DFT results

According to AM05, AuAlS2 in R-3m, rhombohedral has a hole mass (harmonic mean over directions) of 0.613 m_e.
According to LAK, Al4AsSb3 in Amm2, orthorhombic has a hole mass (harmonic mean over directions) of 0.233 m_e.
According to r2SCAN+D3(BJ), TaNb2S6H3 in Cm, monoclinic has a hole mass (harmonic mean over directions) of 0.887 m_e.
At the r2SCAN level, In2AlGa2P4As in Cm, monoclinic shows a hole mass (harmonic mean over directions) of 0.346 m_e, a highest zone-centre vibration of the computed cell of 425.2 cm⁻¹ and an energy of mixing from In2Al3P4As and In2Ga3P4As in the Imm2 structure of -0.833 meV/atom.
At the TASK level, KLiSe in P-6m2 (remark: doubtful) shows a hole mass (harmonic mean over directions) of 1.104 m_e.
According to r2SCAN, Sr3La2O5Te in P4/mmm, tetragonal has a hole mass (harmonic mean over directions) of 0.828 m_e and a median energy of the optical transitions of 6.328 eV.
According to HSE06, AgCaScF6 in P3, trigonal (remark: doubtful) has a hole mass (harmonic mean over directions) of 8.206 m_e.
According to r2SCAN, Mg4ZnCdAs4 in Cm, monoclinic has a hole mass (harmonic mean over directions) of 0.387 m_e.
According to LDA, SnHfO3 in R3m, rhombohedral has a hole mass (harmonic mean over directions) of 0.868 m_e.
At the mBJ level, SrCaO2 in R-3m, rhombohedral shows a hole mass (harmonic mean over directions) of 1.102 m_e.
At the rVV10 level, LaGaO2S in P4mm, tetragonal (remark: doubtful) shows a hole mass (harmonic mean over directions) of 0.639 m_e.
At the MN15-L level, MgCd2Zn3Se6 in P3m1, trigonal shows a hole mass (harmonic mean over directions) of 0.440 m_e.
At the r2SCAN level, Y2ZnGeO6 in R3 (remark: doubtful) shows a hole mass (harmonic mean over directions) of 1.968 m_e.
According to LDA, Sr2AlNbO6 in I4/m, tetragonal (remark: doubtful) has a hole mass (harmonic mean over directions) of 1.240 m_e.
At the r2SCAN level, SnZn4Te5 in Imm2, orthorhombic shows a hole mass (harmonic mean over directions) of 0.577 m_e.
At the r2SCAN level, Ba3AsCl3 in Pm-3m shows a hole mass (harmonic mean over directions) of 0.371 m_e.